DFT results

Formula  System  Theory  Remark  I_IR per cell (E ⊥ surface) [km/mol]
α-cristobalite SiO₂(101) slab bearing 4.9 single silanols (≡Si-OH) per square nanometer of surface  band of the bend of OH bonded to Si (mixed with the Si-O stretch of OH bonded to Si; the higher in wavenumber of 2 such; one mode per cell) at the reacting site before the step O-HfCl3* + N2H4 → O-HfCl2(NHNH2)* + HCl (earlier: HfCl4 binds at O-H and loses Cl as HCl), simulation cell of 1.6 nm²  rev-vdW-DF2  not checked against measurements  48